Calculated properties

compound  case  functional  remark  energy as two hydroxyls less that as the whole molecule [eV]
one H2O inserted into the amorphous InGaZnO4 network as either an intact molecule or a pair of hydroxyls  at a site beside a void where it rests at charge 0 as two hydroxyls, with O bonded to Zn at 2.03 Å, Zn at 2.20 Å, In at 2.29 Å, and O bonded to In at 2.18 Å, In at 2.19 Å  DD-PBE0  a learned potential made the glass; not checked against measurements, and a related check on crystals missed; one site in one model  -0.38